DFT results

At the r2SCAN+rVV10 level, orthorhombic PtSi(011) grown on orthorhombic AuSn4(001) shows an ideal work of separation (W_sep) of 1.76 J/m², a shortest interfacial contact distance of 2.50 Å and a work function of PtSi minus that of AuSn4 of 0.63 eV.
According to r2SCAN+rVV10, tetragonal AlGaAs2(100) [zincblende (110)] grown on tetragonal AlInP2(100) [zincblende (110)] has an ideal work of adhesion of 2.13 J/m², a shortest interfacial contact distance of 2.36 Å and an interface dipole of -0.10 eV.
According to r2SCAN+rVV10, trigonal Ba3MgNb2O9(11-20) grown on monoclinic HfS3(001) has an ideal work of separation (W_sep) of 0.33 J/m², a shortest interfacial contact distance of 2.76 Å and an interface dipole of -0.10 eV.
At the r2SCAN+rVV10 level, tetragonal Mo2N(101) grown on cubic MgAu(110) shows an ideal work of separation (W_sep) of 2.87 J/m², a shortest interfacial contact distance of 2.61 Å and a work function of Mo2N minus that of MgAu of -0.41 eV.
At the r2SCAN+rVV10 level, cubic V3Si(100) grown on cubic Cs2TeCl6(100) (remark: this method failed a lab check: work of separation) shows an ideal work of separation (W_sep) of 0.56 J/m².
At the r2SCAN+rVV10 level, hexagonal Mn5Ge3(0001) grown on rhombohedral Sb2Te2Se(0001) (remark: this method failed a lab check: work of separation) shows an ideal work of separation (W_sep) of 1.01 J/m².
According to r2SCAN+rVV10, tetragonal MgGeP2(101) grown on rhombohedral CuAlO2(01-12) has an ideal work of separation (W_sep) of 1.12 J/m², a shortest interfacial contact distance of 1.98 Å and an interface dipole of 0.22 eV.
At the r2SCAN+rVV10 level, P63/mmc Sr(0001) on R-3m Sb(0001) shows an ideal work of separation (W_sep) of 1.26 J/m², a shortest interfacial contact distance of 3.38 Å and a work function of Sr minus that of Sb of -1.50 eV.
According to r2SCAN+rVV10, P-3m1 Sb2Te(0001) on Fm-3m Yb(111) has an ideal work of separation (W_sep) of 1.38 J/m² and a shortest interfacial contact distance of 3.01 Å.
According to r2SCAN+rVV10, monoclinic BiSe2(100) grown on tetragonal PbTiO3(100) has an ideal work of separation (W_sep) of 0.68 J/m², a shortest interfacial contact distance of 2.30 Å and an interface dipole of 1.09 eV.
According to r2SCAN+rVV10, Pnma Sb2S3(100) on P-3m1 CaMg2Sb2(0001) has an ideal work of separation (W_sep) of 0.51 J/m², a shortest interfacial contact distance of 2.49 Å and an interface dipole of 0.46 eV.
At the r2SCAN+rVV10 level, cubic TiW(100) [bcc (100)] grown on cubic HoTe(100) shows an ideal work of separation (W_sep) of 2.20 J/m², a shortest interfacial contact distance of 2.85 Å and a work function of TiW minus that of HoTe of 0.80 eV.
At the r2SCAN+rVV10 level, I4/mcm Mo2B(001) on P4/nmm WO3(001) (remark: this method failed a lab check: work of separation) shows an ideal work of separation (W_sep) of 2.01 J/m².
At the r2SCAN+rVV10 level, a Tl(0001) coating on PbWO4(101) (remark: this method failed a lab check: a work of adhesion's change between two substrates) shows a separation work of 0.39 J/m², a work of adhesion Wad (at most 2γ_metal) of 0.39 J/m² and a contact angle θ of 100 °.
According to r2SCAN+rVV10, P63/mmc Hf(10-10) on P-1 HfZrO4(001) [baddeleyite (001)] (remark: this method failed a lab check: work of separation) has an ideal work of separation (W_sep) of 2.66 J/m².
At the r2SCAN+rVV10 level, tetragonal Hf3Te2(001) grown on TiO2(100) (P42/mnm) (remark: this method failed a lab check: work of separation) shows an ideal work of separation (W_sep) of 0.30 J/m².
At the r2SCAN+rVV10 level, a Rh(001) coating on PdCoO2(01−12) shows a separation work of 2.87 J/m², a work of adhesion Wad (at most 2γ_metal) of 2.87 J/m², a contact angle θ of 94 ° and a separation between the metal and substrate slabs of 1.76 Å.
At the r2SCAN+rVV10 level, a Mg(0001) coating on MgF2(101) (remark: this method failed a lab check: a work of adhesion's change between two substrates) shows a separation work of 0.54 J/m², a work of adhesion Wad (at most 2γ_metal) of 0.54 J/m² and a contact angle θ of 101 °.
According to r2SCAN+rVV10, P63/mmc NiSb(10-10) on Fm-3m InTe(111) has an ideal work of separation (W_sep) of 1.07 J/m², a shortest interfacial contact distance of 2.60 Å and a work function of NiSb minus that of InTe of 0.58 eV.
At the r2SCAN+rVV10 level, cubic AgBr(111) grown on trigonal Pd3P2S8(0001) shows an ideal work of separation (W_sep) of 0.53 J/m², a shortest interfacial contact distance of 2.62 Å and an interface dipole of 0.38 eV.
According to r2SCAN+rVV10, orthorhombic HfTe5(010) grown on cubic Mg2Si(111) (remark: this method failed a lab check: work of separation) has an ideal work of separation (W_sep) of 0.36 J/m².
According to r2SCAN+rVV10, Im-3m Ta(110) on Pm-3m TmMg(110) has an ideal work of separation (W_sep) of 3.14 J/m², a shortest interfacial contact distance of 3.00 Å and a work function of Ta minus that of TmMg of 1.16 eV.
According to r2SCAN+rVV10, hexagonal Co(10-10) grown on monoclinic BiS2(10-1) (remark: this method failed a lab check: work of separation) has an ideal work of separation (W_sep) of 2.34 J/m².
According to r2SCAN+rVV10, orthorhombic CuTe(001) grown on cubic LuRh2(111) has an ideal work of separation (W_sep) of 1.97 J/m², a shortest interfacial contact distance of 2.55 Å and a work function of CuTe minus that of LuRh2 of 0.95 eV.